PbAuO₂ (P-1) by GLLB-SC -> calculated ΔEg (smallest vertical gap minus band gap, GLLB-SC) 0.53 eV
alpha-trizinc bis(orthophosphate) by HSE06 hybrid DFT -> total magnetic moment per atom 0.0 μB/atom
YAgTe₂ (P-42₁m) by r2SCANh -> calculated electronic band gap 1.6 eV
zircon-type gadolinium orthovanadate, (310) face by r2SCAN+U -> surface formation energy 0.8 J m⁻²
LiCuO (I4/mmm) by HSE06 hybrid DFT -> calculated electronic band gap 2.4 eV
TiAs (titanium monoarsenide) (P6₃/mmc) by r2SCAN meta-GGA -> ρph(300 K) along the best-conducting direction (r2SCAN, SOC-corrected where applicable) 33.18 μΩ-cm
LiScVO4 (Imma) by HSE06 hybrid DFT -> calculated electronic band gap 2.6 eV
ZrNbBe₂ (Amm2) by r2SCAN meta-GGA -> largest atomic magnetic moment 0.33 Bohr magnetons, saturation magnetic polarisation Js 0.00 T, magnitude of the spin polarization at the Fermi level 0.00 %, E(lowest non-FM order) − E(FM) -6 meV per magnetic atom